{"compound": "orthorhombic lutetium orthoaluminate", "method": "r²SCAN", "VB1–VB2 splitting [eV]": 0.00}
{"compound": "Rb2GaB5O10·4H2O", "space_group": "C2221, no. 20", "method": "r²SCAN", "VB1–VB2 splitting [eV]": 0.00}
{"compound": "IrSbS", "space_group": "Pbca", "method": "r²SCAN", "VB1–VB2 splitting [eV]": 0.24}
{"compound": "Ca3P6O6N8", "space_group": "P-3, no. 147", "method": "r²SCAN", "VB1–VB2 splitting [eV]": 0.80}
{"compound": "Li3IrH6", "space_group": "Pnma", "method": "r²SCAN", "VB1–VB2 splitting [eV]": 0.00}
{"compound": "NaTlSrCl6", "space_group": "P-31c", "method": "r2SCAN+rVV10", "VB1–VB2 splitting [eV]": 0.00}
{"compound": "AgTeO2(NO3)", "space_group": "Pbcn", "method": "r²SCAN", "VB1–VB2 splitting [eV]": 0.00}
{"compound": "C7H12O10SZn", "space_group": "Cc, no. 9", "method": "r2SCAN+rVV10", "VB1–VB2 splitting [eV]": 0.00}
{"compound": "SrCdGeCl6", "space_group": "P42nm, no. 102", "method": "r2SCAN+rVV10", "VB1–VB2 splitting [eV]": 0.00}
{"compound": "Er4Si2O7S3", "space_group": "I41/amd, no. 141", "method": "r²SCAN", "VB1–VB2 splitting [eV]": 0.05}
{"compound": "Ca2ZnBiSb", "space_group": "Cmc21, no. 36", "method": "r2SCAN+rVV10", "VB1–VB2 splitting [eV]": 0.11}
{"compound": "Cs6AgCl5", "space_group": "C2/m, no. 12", "method": "r2SCAN+rVV10", "VB1–VB2 splitting [eV]": 2.51}
{"compound": "C24H24N10O2Pd", "space_group": "P-1, no. 2", "method": "r2SCAN+rVV10", "VB1–VB2 splitting [eV]": 0.84}
{"compound": "SrAl4Se7", "space_group": "Pmn21", "method": "r2SCAN+rVV10", "VB1–VB2 splitting [eV]": 0.00}
{"compound": "IrAsSe", "space_group": "P213, no. 198", "method": "r²SCAN", "VB1–VB2 splitting [eV]": 0.00}
{"compound": "Cs3Rb4KF8", "space_group": "R-3m, no. 166", "method": "r²SCAN", "VB1–VB2 splitting [eV]": 0.00}
{"compound": "BaAs2S4", "space_group": "P1, no. 1", "method": "r2SCAN+rVV10", "VB1–VB2 splitting [eV]": 0.37}
{"compound": "C12H17NO4", "space_group": "P-1, no. 2", "method": "r2SCAN+rVV10", "VB1–VB2 splitting [eV]": 0.02}
{"compound": "Zn2InGaO5", "space_group": "Cm, no. 8", "method": "r²SCAN", "VB1–VB2 splitting [eV]": 0.08}
{"compound": "TiFeRuGe", "space_group": "F-43m, no. 216", "method": "r²SCAN", "VB1–VB2 splitting [eV]": 0.00}
{"compound": "V4Co5Sb5", "space_group": "I-4, no. 82", "method": "r²SCAN", "VB1–VB2 splitting [eV]": 0.01}
{"compound": "C15H14BrN2O3V", "space_group": "Pc", "method": "r2SCAN+rVV10", "VB1–VB2 splitting [eV]": 0.00}
{"compound": "CaSb3F15", "space_group": "P212121, no. 19", "method": "r²SCAN", "VB1–VB2 splitting [eV]": 0.00}
{"compound": "La2NCl3", "space_group": "Ibam, no. 72", "method": "r²SCAN", "VB1–VB2 splitting [eV]": 0.06}
{"compound": "C9H11N3O3S2", "space_group": "P-1, no. 2", "method": "r2SCAN+rVV10", "VB1–VB2 splitting [eV]": 0.10}
{"compound": "C14H28N2O8", "space_group": "P-1, no. 2", "method": "r2SCAN+rVV10", "VB1–VB2 splitting [eV]": 0.02}
{"compound": "tellurium pentoxide", "space_group": "P21, no. 4", "method": "r²SCAN", "VB1–VB2 splitting [eV]": 0.15}
{"compound": "RbKH2Br4", "space_group": "I422, no. 97", "method": "r2SCAN+rVV10", "VB1–VB2 splitting [eV]": 0.00}
{"compound": "Pb2HgO2(SO4)", "space_group": "C2, no. 5", "method": "r²SCAN", "VB1–VB2 splitting [eV]": 0.46}
{"compound": "C3H6N4O5", "space_group": "P21/c, no. 14", "method": "r2SCAN+rVV10", "VB1–VB2 splitting [eV]": 0.00}
{"compound": "Li3Ce2AgS6", "space_group": "C2/m, no. 12", "method": "r²SCAN", "VB1–VB2 splitting [eV]": 0.50}
{"compound": "Cs2SrCd2S4", "space_group": "C2/m, no. 12", "method": "r2SCAN+rVV10", "VB1–VB2 splitting [eV]": 0.00}